crystal	symmetry	method	theoretical smallest direct gap [eV]	theoretical band gap including spin-orbit coupling [eV]
Ag2BeSnTe4	I-4	DFT-HSE06	1.17	0.87
Mg2HgCdS4	Pc	DFT-HSE06	2.82	2.81